When trigonal Mo4Ta2Nb3 [No. 164] is calculated with MACE-MPA-0 (machine-learned potential) (remark: without LO-TO splitting), the top optical phonon is 229 cm-1. When hexagonal Cu3Nb4 [No. 191] is calculated with PBEsol (remark: without LO-TO splitting), the top optical phonon is 294 cm-1.